DFT results

| Formula | System | Theory | Remark | E − 0.25 E(perovskite SrZrO3) − 0.75 E(perovskite BaZrO3) [meV per formula unit] |
|---|---|---|---|---|
| perovskite-type SrZrO3 in which barium replaces 6 of the strontium atoms in 8 formula units | one SQS supercell, lattice and ions fully relaxed | r2SCAN+rVV10 | not checked against measurements | 47.5 |